Compound & Symmetry & System & Theory & Remark & Result \\
\hline
zirconium hydride Zr4H5 & P-42m & - & DFT (PBE) & - & N(E) within ~0.2 eV of EF 0.484 states/eV per atom \\
platinum silicide & Pm-3m & at 1.5 GPa & WC & - & N(E) within ~0.2 eV of EF 0.323 states/eV per atom; mean carrier speed at the Fermi energy 9.921 10⁵ m/s \\
europium iron oxide Eu3FeO & Pm-3m & - & DFT (PBE) & doubtful & N(E) within ~0.2 eV of EF 2.761 states/eV per atom; degree of spin polarisation around EF 21.74 % \\
intermetallic MoMn5Ir2 & Amm2 & -1.6% biaxial strain in the (010) plane & DFT (PBEsol) & - & N(E) within ~0.2 eV of EF 1.119 states/eV per atom; strain energy per atom 11.78 meV atom⁻¹; mean in-plane stress σ∥ (positive = tensile) -9.722 GPa \\